Simulation summary

compound	symmetry	functional	result
PuSrBaN3	C2/c	HSE06	calculated minimum direct band gap 1.23 eV
LaHf2Zn9	R-3m	r²SCAN	atomic volume 16.8 Å^3/atom
Sn4Sr	Cmcm	r²SCAN	elastic modulus c11 69.5 GPa; elastic modulus c12 41.8 GPa; elastic modulus c13 35.8 GPa; elastic modulus c22 66.0 GPa; elastic modulus c23 25.5 GPa; elastic modulus c33 64.0 GPa
AlBaGe	P63/mmc	r²SCAN	volume-normalised absorption cross-section of a small spherical particle in water over 400–700 nm 12 μm²/μm³; volume-normalised absorption cross-section of a small spherical particle in water over 700–1350 nm 7.5 μm²/μm³
GaFe2Mg3	Fd-3m	r²SCAN	Vzz(Ga) -11.2 ×10²¹ V/m²; η of the EFG at Ga 0.01; modulus of the gallium nuclear quadrupole coupling e²Qq/h 46.4 MHz; Ga NQR frequency ν_NQR (highest line) 23.2 MHz
Sn4Pd3IrLa2	P-4m2	r²SCAN	free-carrier plasma energy without interband screening 4.07 eV; smallest principal Drude plasma energy ħω_p 2.85 eV; lowest plasmon energy ħω_pl 12.52 eV; LSPR quality factor −ε′/ε″ (λ = 633 nm) 0.29; αs (opaque sample) 42 %; fraction of daylight transmitted by a 10-nm-thick film 38 %
Bi3Sn3La10	P-62m	r²SCAN	logarithmic derivative of the magnetic moment with respect to volume 0.90; bulk modulus −V(∂P/∂V) 49.1 GPa
ErMn2Si2	I4/mmm	r²SCAN	total magnetic moment μ_tot excluding 4f electrons 0.00 μB per formula unit